AlTaZr (No. 74); PET-OMAD-S (machine-learned potential); formation enthalpy -0.25 eV/atom
MoLaO4 (No. 15); r2SCAN; formation enthalpy -2.88 eV/atom
SnZnSeTe (P63mc); rVV10; formation enthalpy -0.34 eV/atom
AuPtLaAg (No. 160); PET-MAD-S 1.6 (machine-learned potential); formation enthalpy -0.66 eV/atom
Ni3RuY2 (No. 166); r2SCAN; formation enthalpy -0.35 eV/atom
A15 V3Ge (Pm-3n); RPA@PBEsol (remark: doubtful: it includes the strain energy of another functional's geometry); formation enthalpy -0.38 eV/atom; vs measured: formation enthalpy -141.2 kJ/mol (cubic, 298 K)
Hf2WS5Te (No. 156); LDA; formation enthalpy -1.13 eV/atom
AgSc5S8 (No. 216); LDA; formation enthalpy -1.82 eV/atom
CsInS2 (C2/c); MACE-MPA-0 (machine-learned potential); formation enthalpy -0.93 eV/atom
Ag2HfMg (No. 225); LAK; formation enthalpy 0.10 eV/atom
ZnTi4C2S (No. 187); r2SCAN; formation enthalpy -1.05 eV/atom
RuSe2 (No. 136); MACE-MPA-0 (machine-learned potential); formation enthalpy -0.16 eV/atom; vs measured: RuSe2 (pyrite type, Pa-3): formation enthalpy -161.5 kJ/mol (298 K)
Ga2CdSe4 (No. 111); LDA; formation enthalpy -0.57 eV/atom
SnNaH (No. 11); MS2 (remark: doubtful: it includes the strain energy of another functional's geometry); formation enthalpy -0.13 eV/atom
Cu2NiSi (No. 119); vdW-DF-cx (remark: doubtful: it includes the strain energy of another functional's geometry); formation enthalpy -0.21 eV/atom
monoclinic NbAlO4; BEEF-vdW (remark: doubtful: it includes the strain energy of another functional's geometry); formation enthalpy -2.90 eV/atom
C3GeSi10 (No. 160); HSE06 (remark: doubtful: it includes the strain energy of another functional's geometry); formation enthalpy 0.39 eV/atom
BiBaLi (No. 129); HSE06; formation enthalpy -1.00 eV/atom
Ni2GeSi (Pmn21); PET-OMat-S (machine-learned potential); formation enthalpy -0.38 eV/atom
Pb2Sb2O7 (No. 12); SOGGA; formation enthalpy -1.23 eV/atom
AlCoF6 (No. 148); SCAN+rVV10 (remark: doubtful: it includes the strain energy of another functional's geometry); formation enthalpy -3.00 eV/atom
ZrBi2BaO6 (No. 148); LDA; formation enthalpy -2.55 eV/atom
ordered Cd0.6Hg0.4S (No. 160); PET-OMAD-S+D3(BJ) (machine-learned potential); formation enthalpy -0.49 eV/atom
Cu7Sn (Fm-3m); r2SCAN+SOC; formation enthalpy 0.06 eV/atom